Compound, Space group, System, Method, Result
In2AlPAs2, P3m1, at 3 GPa, DFT-r2SCAN, volume per atom 25 Å3/atom
ZnN2O6, Pa-3, -1.6% uniaxial strain along [110], PET-OMat-S+D3(BJ) (machine-learned potential), "energy relative to the unstrained structure 0.311 meV per atom; σ (uniaxial, tension positive) -0.543 GPa"
La2CuP2O, No. 12, -0.5% biaxial strain in the (001) plane, DFT-r2SCAN, volume per atom 20 Å3/atom
A15 Nb3Ir, -, +2.4% biaxial strain in the (111) plane, DFT (LDA), density of electronic states g(E) within roughly 0.2 eV on either side of the Fermi level 0.717 states/eV per atom
Pt5Pd3, R-3m, -, SevenNet-0 (machine-learned potential), formation energy 0.0 eV per atom
InTaO4, P1, -, DFT-PBEsol, electron band mass 1.37 mₑ
Na2GeSSe2, No. 36, on the lattice of Ag2GeSSe2, DFT-HSE06, calculated bandgap energy 2.9 eV
Au4In3Sn3Sb2, No. 160, -0.5% biaxial strain in the (0001) plane, PET-OMAD-S (machine-learned potential), energy relative to the unstrained structure 0.071 meV per atom; average in-plane stress (σxx + σyy)/2 (tensile > 0) -0.125 GPa